Crystal  Symmetry  Theory  Volume [Å^3/atom]
Os1 Ru3 Si2 Zr2  Pn-3m  r2SCAN meta-GGA  14.8